| Compound | System | Functional | Remark | ¹⁷O quadrupole coupling constant (C_Q) [MHz] |
|---|---|---|---|---|
| low-density a-InGaZnO4 model with ρ = 5.53 g·cm⁻³ | O atom (bonded to 1 In, 1 Ga and 1 Zn; 3.85 Å from the defect) at an O vacancy holding two H (charge +2; as one H on metal and a hydroxyl; the missing O was bonded to 1 In and 2 Ga; nearest metals Ga at 1.7 Å, In at 2.2 Å, Ga at 2.5 Å, Zn at 3.0 Å and Ga at 3.5 Å) | LAK on r2SCAN geometries | such values missed their lab check; a learned potential made the glass | 5.24 |